{"formula": "Ru2Si", "sg": "Pnma", "case": "iron incorporated on the silicon sublattice, substitution level 1/8", "xc": "TASK", "DOS within ~0.4 eV of EF [states/eV per atom]": 0.712}
{"formula": "W3TaN4", "sg": "Pmm2", "case": "antimony incorporated on the tungsten sublattice (site 2 of 3), substitution level 1/12", "xc": "HSE06", "DOS within ~0.4 eV of EF [states/eV per atom]": 0.238}